| Crystal | Theory | Remark | Resistance-area product [fΩ m²] | R̄ [%] | Landauer conductance per unit area [×10¹⁵ S/m²] |
|---|---|---|---|---|---|
| TaN (41-54) twin boundary (WC type) | r2SCAN + Landauer transport | this method missed its lab check on pure metals' clean boundaries; a lower structure may exist; sensitive to the cell, as the crystal has few channels | 67.0 | 67.7 | 0.01010 |